Simulation summary

| compound | symmetry | functional | remark | result |
|---|---|---|---|---|
| Cd3PbSTe3 | P3m1 | BEEF-vdW | - | effective mass of electrons 0.26 m_0 |
| InGaTe3 | Cmc21, No. 36 | HSE06+D3(BJ) | - | theoretical band-gap energy 0.92 eV |
| NbPtAl2 | P4/mmm, No. 123 | PET-OMAD-S (machine-learned potential) | - | lowest zone-center optical phonon frequency (negative if imaginary) 92.01 1/cm |
| BaSrCa2Sn2 | Pmn21 | optB88-vdW | doubtful: it includes the strain energy of another functional's geometry | ΔE_f -0.77 eV atom⁻¹ |